Task: estimate the r2SCAN+rVV10 result for tetragonal Ba$_3$Rb$_6$P$_4$S$_{16}$ (space group P$\bar{4}$, tetragonal).
Answer: density 3.14 g/cm³, energy above competing phases 51 meV/atom and cohesive energy 3.90 eV/atom

Q: What does HSE06 give for orthorhombic Pr$_6$O$_6$S$_5$ (space group Amm2, orthorhombic)?
A: The density is 5.58 g/cm³ and the energy above competing phases is 28 meV/atom.

Task: estimate the r2SCAN result for trigonal ZrScS$_3$ (space group P3m1, trigonal).
Answer: density 3.55 g/cm³, energy above competing phases 132 meV/atom, cohesive energy 5.62 eV/atom and states at Fermi level 0.41 per eV per atom

Q: What does r2SCAN give for filled skutterudite NdPt$_4$Ge$_{12}$?
A: The density is 9.23 g/cm³, the energy above competing phases is 31 meV/atom and the states at Fermi level is 0.53 per eV per atom.

Task: estimate the r2SCAN result for lanarkite-type MoPb$_2$O$_5$.
Answer: density 7.01 g/cm³, energy above competing phases -4 meV/atom and cohesive energy 4.98 eV/atom
As measured, MoPb2O5 (C2/m) has a density of 7.1 g/cm³ (single crystal).

Q: What does r2SCAN give for Cu5Ga (space group C2/m)?
A: The density is 9.01 g/cm³, the energy above competing phases is 6 meV/atom, the cohesive energy is 3.78 eV/atom and the states at Fermi level is 0.29 per eV per atom.

Q: What does r2SCAN+rVV10 give for CuAuO3 (space group Cc)?
A: The density is 9.08 g/cm³, the energy above competing phases is 59 meV/atom and the cohesive energy is 3.67 eV/atom.

Task: estimate the r2SCAN+rVV10 result for orthorhombic Tl$_2$SiP$_2$ (space group Ibam, orthorhombic).
Answer: density 6.64 g/cm³, energy above competing phases 87 meV/atom, cohesive energy 3.34 eV/atom and states at Fermi level 0.17 per eV per atom